formula, system, functional, remark, result
"SiMe3Cl adsorbed on fluorinated bixbyite Y2O3(111), with 3.1 bridging F per nm²", "coverage 0.52 per nm², intact", r2SCAN+rVV10, "at best metastable, as a reacted form is lower in r2SCAN+rVV10", deformation energy of the surface 0.09 eV; deformation energy of the adsorbate 0.06 eV; interaction energy of the deformed adsorbate and surface -1.07 eV; nonlocal dispersion term of the adsorption energy -0.34 eV
TiBr4 adsorbed on bare Mo(110), "coverage 0.89 per nm², intact", r2SCAN+rVV10, "partly dissociated, with a bond stretched by over 18%; at best metastable, as a reacted form is lower in r2SCAN+rVV10", deformation energy of the surface 0.34 eV; deformation energy of the adsorbate 4.64 eV; interaction energy of the deformed adsorbate and surface -9.77 eV; nonlocal dispersion term of the adsorption energy -0.94 eV; zero-point energy change on adsorption 0.00 eV; highest harmonic wavenumber of the adsorbate 287 cm-1